PbSn$_3$Se$_4$ in Pm$\bar{3}$m, No. 221 / PET-OMAD-S (machine-learned potential) / volume: 26.9 Å³ per atom
ZnHgTe$_2$ in P3m1, No. 156 / PBEsol / energy of formation: -0.24 eV per atom
TaTiGe$_2$ in P4/mmm, No. 123 / PBE / density of states within about 0.2 eV of the Fermi level: 0.583 states/eV per atom / mean Fermi velocity: 4.110 10⁵ m/s
Cu3Au-type Ir$_3$Zr / PET-OMat-S (machine-learned potential) / bulk modulus: 261 GPa